{"formula": "InB4O7", "sg": "Pmn2_1, orthorhombic", "xc": "r2SCAN", "B–O nearest-neighbor distance [Å]": 1.41, "In–O nearest-neighbor distance [Å]": 2.22}
{"formula": "NbRuPtGa", "sg": "I-4m2, tetragonal", "xc": "r2SCAN", "Nb–Pt nearest-neighbor distance [Å]": 2.75, "Nb–Ru nearest-neighbor distance [Å]": 2.75, "Ru–Ga nearest-neighbor distance [Å]": 2.75}
{"formula": "Ca2NiGa", "sg": "R3m, rhombohedral", "xc": "r2SCAN+rVV10", "Ni–Ga nearest-neighbor distance [Å]": 2.38, "Ca–Ga nearest-neighbor distance [Å]": 3.04, "Ca–Ni nearest-neighbor distance [Å]": 3.04}
{"formula": "Ag3OsCl2F6", "sg": "C2/m, monoclinic", "xc": "r2SCAN", "Os–F nearest-neighbor distance [Å]": 1.89, "Ag–Cl nearest-neighbor distance [Å]": 2.47}
{"formula": "Hg4CdF12", "sg": "I4/mmm, tetragonal", "xc": "r2SCAN", "Hg–F nearest-neighbor distance [Å]": 2.13, "Cd–F nearest-neighbor distance [Å]": 2.37}
{"formula": "BaYAu2Sb2", "sg": "P-3m1, trigonal", "xc": "r2SCAN+rVV10", "Au–Sb nearest-neighbor distance [Å]": 2.72, "Y–Au nearest-neighbor distance [Å]": 3.12, "Ba–Sb nearest-neighbor distance [Å]": 3.52}
{"formula": "Tl2ScInBr6", "sg": "R-3, rhombohedral", "xc": "r2SCAN+rVV10", "Sc–Br nearest-neighbor distance [Å]": 2.64, "In–Br nearest-neighbor distance [Å]": 3.18, "Tl–Br nearest-neighbor distance [Å]": 3.33}
{"formula": "Ba2Pt4AgGe3", "sg": "P-4m2", "xc": "r2SCAN", "Pt–Ge nearest-neighbor distance [Å]": 2.52, "Pt–Ag nearest-neighbor distance [Å]": 2.69, "Ba–Pt nearest-neighbor distance [Å]": 3.39}
{"formula": "TiTaAu", "sg": "P4/nmm, tetragonal", "xc": "r2SCAN", "Ti–Au nearest-neighbor distance [Å]": 2.74, "Ta–Ta nearest-neighbor distance [Å]": 2.80}
{"formula": "Li3PmHo2S6", "sg": "C2/m", "xc": "r2SCAN", "Li–S nearest-neighbor distance [Å]": 2.66, "Ho–S nearest-neighbor distance [Å]": 2.72, "Pm–S nearest-neighbor distance [Å]": 2.80}
{"formula": "TaVB3", "sg": "Cmcm", "xc": "r2SCAN", "B–B nearest-neighbor distance [Å]": 1.77, "V–B nearest-neighbor distance [Å]": 2.23, "Ta–B nearest-neighbor distance [Å]": 2.39}
{"formula": "Co3Pd4", "sg": "C2/m, monoclinic", "xc": "r2SCAN", "Co–Co nearest-neighbor distance [Å]": 2.56, "Co–Pd nearest-neighbor distance [Å]": 2.61, "Pd–Pd nearest-neighbor distance [Å]": 2.61}
{"formula": "Ra2AmReO6", "sg": "Fm-3m, cubic", "xc": "r2SCAN", "Re–O nearest-neighbor distance [Å]": 1.98, "Am–O nearest-neighbor distance [Å]": 2.31, "Ra–O nearest-neighbor distance [Å]": 3.04}
{"formula": "Bi2CdIrO8", "sg": "Cmmm, orthorhombic", "xc": "r2SCAN", "Ir–O nearest-neighbor distance [Å]": 1.93, "Bi–O nearest-neighbor distance [Å]": 2.15, "Cd–O nearest-neighbor distance [Å]": 2.15}
{"formula": "SrAgBiCl6", "sg": "P-31c", "xc": "r2SCAN+rVV10", "Bi–Cl nearest-neighbor distance [Å]": 2.72, "Ag–Cl nearest-neighbor distance [Å]": 2.76, "Sr–Cl nearest-neighbor distance [Å]": 2.88}
{"formula": "Ca4NBr5", "sg": "C2/m, monoclinic", "xc": "r2SCAN+rVV10", "Ca–N nearest-neighbor distance [Å]": 2.44, "Ca–Br nearest-neighbor distance [Å]": 2.82}
{"formula": "Ca3Pd7Zn2", "sg": "R-3m, rhombohedral", "xc": "r2SCAN", "Pd–Zn nearest-neighbor distance [Å]": 2.55, "Pd–Pd nearest-neighbor distance [Å]": 2.71, "Ca–Pd nearest-neighbor distance [Å]": 3.14, "Ca–Zn nearest-neighbor distance [Å]": 3.17}
{"formula": "NiSi4P4", "sg": "P1, triclinic", "xc": "r2SCAN", "Si–P nearest-neighbor distance [Å]": 2.22, "Ni–Si nearest-neighbor distance [Å]": 2.24}
{"formula": "CsCdCrCl6", "sg": "P312", "xc": "r2SCAN+U+rVV10", "Cr–Cl nearest-neighbor distance [Å]": 2.36, "Cd–Cl nearest-neighbor distance [Å]": 2.62, "Cs–Cl nearest-neighbor distance [Å]": 3.42}
{"formula": "Na5CoO2(CO3)", "sg": "P2, monoclinic", "xc": "r2SCAN+U", "C–O nearest-neighbor distance [Å]": 1.28, "Co–O nearest-neighbor distance [Å]": 1.78, "Na–O nearest-neighbor distance [Å]": 2.26}
{"formula": "Au2ZrGa", "sg": "Fm-3m, cubic", "xc": "r2SCAN", "Au–Ga nearest-neighbor distance [Å]": 2.87, "Au–Zr nearest-neighbor distance [Å]": 2.87}
{"formula": "NaGaO2", "sg": "R-3m, rhombohedral", "xc": "r2SCAN", "Ga–O nearest-neighbor distance [Å]": 2.02, "Na–O nearest-neighbor distance [Å]": 2.35}
{"formula": "NaSr3CoO6", "sg": "R-3c, rhombohedral", "xc": "r2SCAN+U", "Co–O nearest-neighbor distance [Å]": 1.90, "Na–O nearest-neighbor distance [Å]": 2.34, "Sr–O nearest-neighbor distance [Å]": 2.53}
{"formula": "AcVO4", "sg": "I4_1/amd, tetragonal", "xc": "r2SCAN", "V–O nearest-neighbor distance [Å]": 1.71, "Ac–O nearest-neighbor distance [Å]": 2.56}